Within DFT (r2SCAN), Cd₄Pd₇As₆ (Im3̄m) is found to have a density of 9.20 g/cm³, an energy above competing phases of 92 meV/atom, a cohesive energy of 3.26 eV/atom and a states at Fermi level of 0.45 per eV per atom.

Within DFT (r2SCAN), CoTa₂ (Fd3̄m) is found to have a density of 14.82 g/cm³, an energy above competing phases of 191 meV/atom, a cohesive energy of 6.87 eV/atom and a states at Fermi level of 0.89 per eV per atom.

Within DFT (r2SCAN), Mg₃Y₅H₈ (P4/mmm) is found to have a density of 3.58 g/cm³, an energy above competing phases of 14 meV/atom, a cohesive energy of 3.39 eV/atom and a states at Fermi level of 0.32 per eV per atom.

VMgLiO₄ (I4̄) was studied in r2SCAN+D3, where its density equals 2.73 g/cm³ and its energy above competing phases equals 117 meV/atom.

Within DFT (r2SCAN), NaCsS (P4/nmm) is found to have a density of 3.44 g/cm³, an energy above competing phases of -41 meV/atom and a cohesive energy of 2.86 eV/atom.

Within r2SCAN+U, Cr₄O₈H₃ (Cm) is found to have a density of 4.60 g/cm³ and a states at Fermi level of 0.094 per eV per atom.

PdAgCsBr₆ (F4̄3m) was studied in r2SCAN+rVV10, where its density equals 4.78 g/cm³, its energy above competing phases equals 103 meV/atom, its cohesive energy equals 2.60 eV/atom and its states at Fermi level equals 0.35 per eV per atom.

Within DFT (r2SCAN), FeSc₂O₅H (Cc) is found to have a density of 3.64 g/cm³, an energy above competing phases of 82 meV/atom and a cohesive energy of 5.96 eV/atom.

Within DFT (r2SCAN), Ir₃Mn (Pm3̄m) is found to have a density of 18.83 g/cm³, a cohesive energy of 6.37 eV/atom and a states at Fermi level of 0.95 per eV per atom.

SrTlI₃ (Cmcm) was studied in r2SCAN+rVV10, where its density equals 5.30 g/cm³, its energy above competing phases equals 11 meV/atom and its cohesive energy equals 3.19 eV/atom.

GeAs₄Te₇ (P1̄) was studied in rev-vdW-DF2, where its density equals 6.03 g/cm³, its energy above competing phases equals 43 meV/atom and its states at Fermi level equals 0.13 per eV per atom.

VCrCu₂O₄ (P2/m) was studied in r2SCAN+U, where its density equals 5.50 g/cm³.

Within DFT (r2SCAN), IrRhO₄ (Cmm2) is found to have a density of 9.46 g/cm³, an energy above competing phases of -5 meV/atom, a cohesive energy of 4.96 eV/atom and a states at Fermi level of 0.38 per eV per atom.

In experiments on Cs2S (Pnma), the density is 4.19 g/cm³ (direct density measurement) and the cohesive energy is 2.74 eV per atom (heats of formation). Cs₂S (dicesium sulfide) (P4₂/mnm) was studied in DFT (PBE), where its density equals 2.95 g/cm³ and its cohesive energy equals 2.44 eV/atom.

MgSnF₆ (magnesium hexafluorostannate) (R3̄) was studied in r2SCAN+rVV10, where its density equals 4.21 g/cm³, its energy above competing phases equals -87 meV/atom and its cohesive energy equals 4.53 eV/atom.

CuFeCl4 (Cmcm) was studied in r2SCAN+U+rVV10, where its density equals 3.38 g/cm³.